Simulation summary

[PET-OMat-S (machine-learned potential)] CdAgSb3 (I4mm, no. 107) (remark: doubtful: it includes the strain energy of another functional's geometry): E_f = 0.15 eV atom⁻¹
[DFT-r2SCAN] MoW7 (P-4m2, no. 115): E_f = 0.11 eV atom⁻¹
[DFT (LDA)] CuPtTa2 (P4/mmm, no. 123) (remark: doubtful: it includes the strain energy of another functional's geometry): E_f = -0.08 eV atom⁻¹
[DFT-PBEsol] HfSnPb2O6 (P4/mmm, no. 123): E_f = -1.99 eV atom⁻¹
[DFT-PBEsol] Zn2SeTe (R-3m): E_f = -0.27 eV atom⁻¹
[rev-vdW-DF2] InCuClBr (Amm2, no. 38): E_f = -0.57 eV atom⁻¹
[DFT (LDA)] InScN2 (R-3m, no. 166): E_f = -1.12 eV atom⁻¹
[WC] ZnLiKS2 (I-4m2, no. 119): E_f = -1.16 eV atom⁻¹
[DFT-r2SCAN] CuAlCl4 (P2/m) (remark: doubtful: it includes the strain energy of another functional's geometry): E_f = -1.30 eV atom⁻¹
[r2SCAN+rVV10] ZnCdO2 (P3m1, no. 156) (remark: doubtful: it includes the strain energy of another functional's geometry): E_f = -1.39 eV atom⁻¹
[DFT-PBEsol] Sn2SSe (P21/c, no. 14): E_f = -0.47 eV atom⁻¹
[rev-vdW-DF2] SrPbPI (R3m): E_f = -1.10 eV atom⁻¹
[DFT-PBEsol] CoZrGe2 (Pmc21, no. 26): E_f = -0.38 eV atom⁻¹
[DFT-PBEsol] In2VCS (P-6m2): E_f = 0.21 eV atom⁻¹
[PBE+U] h-MnDyO3: E_f = -3.07 eV atom⁻¹
[DFT-PBE] AgNaO (P4/mmm, no. 123): E_f = -0.71 eV atom⁻¹
[DFT-PBEsol] CoRu6Mo3 (P3m1, no. 156): E_f = 0.11 eV atom⁻¹
[DFT-PBEsol] TaSbO5 (Pmma, no. 51): E_f = -2.06 eV atom⁻¹
[PBE+D2] NaPO3 (R3m, no. 160) (remark: doubtful: it includes the strain energy of another functional's geometry): E_f = -1.98 eV atom⁻¹ [experiment: NaPO3 (phase not stated): formation enthalpy -1208 kJ/mol, or -2.504 eV/atom (298 K)]
[DFT-PBE] Ag2IBr (Imm2, no. 44): E_f = -0.33 eV atom⁻¹
[PET-OMat-S (machine-learned potential)] CoMnNa2As2 (P-4m2, no. 115): E_f = -0.35 eV atom⁻¹
[DFT-r2SCAN] YMg4Ca (F-43m, no. 216): E_f = -0.11 eV atom⁻¹
[AM05] NiCoMn2 (Pmmm, no. 47) (remark: doubtful: it includes the strain energy of another functional's geometry): E_f = -0.03 eV atom⁻¹
[DFT-PBE] InYSi2O7 (C2, no. 5) (remark: doubtful: it includes the strain energy of another functional's geometry): E_f = -2.67 eV atom⁻¹